Simulation summary

ZrPtS2Se2, atomically thin sheet, uniaxially strained in-plane by +3%, normal to a shortest lattice vector, remaining dimensions unchanged by GFN1-xTB (tight binding) -> hole effective mass (harmonic mean over directions) 1.303 m₀, ΔE vs. the undeformed cell 2.890 meV atom⁻¹, in-plane uniaxial stress (+ tensile, − compressive) 0.782 N/m